Calculated properties

GaGe3Ni3 in R-3 by r²SCAN -> magnitude of CQ(Ga) 53.8 MHz, Ga NQR frequency ν_NQR (highest line) 26.9 MHz, electric field gradient (EFG) Vzz at germanium nuclei -13.4 ×10²¹ V/m², EFG asymmetry parameter η at the Ge site 0.69, magnitude of CQ(Ge) 63.6 MHz, Ge NQR frequency ν_NQR (highest line) 10.2 MHz
La2MgNY in P4/mmm by r2SCAN+rVV10 -> magnitude of CQ(N) 0.190 MHz, N NQR frequency ν_NQR (highest line) 0.142 MHz
GdO6Rb3Sb2 in P-3m1 by r²SCAN -> magnitude of CQ(Sb) 398 MHz, Sb NQR frequency ν_NQR (highest line) 119 MHz, electric field gradient (EFG) Vzz at oxygen nuclei 7.82 ×10²¹ V/m², EFG asymmetry parameter η at the O site 0.12, magnitude of CQ(O) 4.84 MHz, O NQR frequency ν_NQR (highest line) 1.45 MHz
Ca2MgTeO6 in P21/c by r²SCAN -> magnitude of CQ(Mg) 0.994 MHz, Mg NQR frequency ν_NQR (highest line) 0.281 MHz, electric field gradient (EFG) Vzz at tellurium nuclei -1.01 ×10²¹ V/m², EFG asymmetry parameter η at the Te site 0.59
AsNZr2 in P63/mmc by r²SCAN -> magnitude of CQ(As) 11.5 MHz, As NQR frequency ν_NQR (highest line) 5.77 MHz, electric field gradient (EFG) Vzz at nitrogen nuclei -0.21 ×10²¹ V/m², EFG asymmetry parameter η at the N site 0.00, magnitude of CQ(N) 0.103 MHz, N NQR frequency ν_NQR (highest line) 0.077 MHz
CsK5O in C2/c by r²SCAN -> magnitude of CQ(O) 0.646 MHz, O NQR frequency ν_NQR (highest line) 0.191 MHz
NRu2Ta4 in Fd-3m by r²SCAN -> magnitude of CQ(N) 0.193 MHz, N NQR frequency ν_NQR (highest line) 0.144 MHz
LaLi2NpO6 in R-3 by r²SCAN -> magnitude of CQ(La) 91.0 MHz, La NQR frequency ν_NQR (highest line) 19.5 MHz, electric field gradient (EFG) Vzz at neptunium nuclei 10.2 ×10²¹ V/m², EFG asymmetry parameter η at the Np site 0.00, electric field gradient (EFG) Vzz at oxygen nuclei 3.17 ×10²¹ V/m², EFG asymmetry parameter η at the O site 0.35
Ba2NiCuSb2 in P-6m2 by r2SCAN+rVV10 -> magnitude of CQ(Cu) 41.5 MHz, Cu NQR frequency ν_NQR (highest line) 20.7 MHz
B2Cs2O6U in R-3m by r2SCAN+U -> magnitude of CQ(B) 2.59 MHz, B NQR frequency ν_NQR (highest line) 1.30 MHz, electric field gradient (EFG) Vzz at oxygen nuclei -6.29 ×10²¹ V/m², EFG asymmetry parameter η at the O site 0.71, magnitude of CQ(O) 3.89 MHz, O NQR frequency ν_NQR (highest line) 1.08 MHz
LaMgSi in P4/nmm by r²SCAN -> magnitude of CQ(Mg) 2.42 MHz, Mg NQR frequency ν_NQR (highest line) 0.725 MHz, electric field gradient (EFG) Vzz at silicon nuclei 1.84 ×10²¹ V/m², EFG asymmetry parameter η at the Si site 0.00
CrMoO6V in P42nm by r2SCAN+U -> magnitude of CQ(V) 7.00 MHz, V NQR frequency ν_NQR (highest line) 1.49 MHz, electric field gradient (EFG) Vzz at molybdenum nuclei -5.63 ×10²¹ V/m², EFG asymmetry parameter η at the Mo site 0.69, magnitude of CQ(Mo) 3.00 MHz, Mo NQR frequency ν_NQR (highest line) 0.834 MHz